Calculated properties

1. thorium orthogermanate (ThGeO₄) (space group I4₁/amd): DFT (PBEsol) mean width of the phonons, as a share of their frequency, at 600 K by the Boltzmann equation in PBEsol 3.2 %, lattice thermal conductivity in its worst direction at 600 K by the Boltzmann equation in PBEsol 4.92 W/(m K), ratio of the best direction's lattice thermal conductivity to the worst's at 600 K by the Boltzmann equation in PBEsol 1.11, lattice thermal conductivity in its best direction at 600 K by the Boltzmann equation in PBEsol 5.44 W/(m K), free path beyond which half of the heat is carried at 600 K by the Boltzmann equation in PBEsol 23.7 nm, mean lattice thermal conductivity with one isotope of each element at 600 K by the Boltzmann equation in PBEsol 5.10 W/(m K)